{"formula": "TaNbV2O10", "sg": "Amm2", "xc": "GW (G₀W₀@r2SCAN)", "calculated minimum vertical band gap [eV]": 3.204}